Calculations on a MgCd₃SSe₃(112̄0) slab (R3m, no. 160) (6.4 Å thick film) with GGA-PBEsol yield a specific surface energy of 0.42 J/m2. Calculations on a rock-salt CdO(001) slab (4.7 Å thick film) with optB86b-vdW (remark: doubtful: it includes the strain energy of another functional's geometry) yield a specific surface energy of 0.81 J/m2. In the lab, CdO (Fm-3m) shows a mean surface energy of 0.5 J/m² (rough surface enthalpy from heat of dissolution of powder, heat of solution calorimetry). Calculations on a ScHfCu₂(110) slab (P4/mmm, no. 123) (9.0 Å thick film) with GGA-PBE (remark: doubtful: it includes the strain energy of another functional's geometry) yield a specific surface energy of 1.44 J/m2. Calculations on an ordered Ta₀.₅Nb₀.₅P(100) slab (Imm2, no. 44) (8.3 Å thick film) with GGA-PBE yield a specific surface energy of 2.73 J/m2.